Calculated properties

formula	system	functional	remark	result
isolated neutral He–Rh atom pair	most stable electronic state found within the spin-unrestricted approach	scalar-relativistic LDA	unlike r2SCAN's	2M_S at R = 2 Å 1; 2M_S at R = 2.2 Å 1; 2M_S at R = 2.4 Å 1; 2M_S at R = 2.6 Å 1; 2M_S at R = 2.8 Å 1
gaseous Mo(PF3)2	name: bis(trifluorophosphine)molybdenum	ωB97M-V//ωB97X-D3(BJ)	a ground state's spin is unsure	2S+1 (ground state) 3
hexagonal boron nitride	substitutional Cd impurity at the B site	r2SCAN+rVV10	this charge state isn't settled	d_NN(Cd–N) at q = +1 2.17 Å; cadmium displacement from the lattice site in the +1 charge state 1.36 Å; d_NN(Cd–N) at q = 0 2.07 Å; cadmium displacement from the lattice site in the 0 charge state 1.29 Å; d_NN(Cd–N) at q = -1 2.07 Å; cadmium displacement from the lattice site in the -1 charge state 1.23 Å
the reaction CH2NH* → CHNH* + H* on Co/Si-terminated CoSi2(110)	-	r2SCAN+rVV10//rev-vdW-DF2	not checked against measurements	surface reaction energy ΔE, each adsorbate in its own cell 0.15 eV